Simulation summary

InGaO3 (space group Cm), +3% biaxial strain in the (100) plane by DFT-PBE → maximum distance from Ga to its first-shell neighbors 2.189 Å, εzz (z normal to the (100) plane) -4.396 %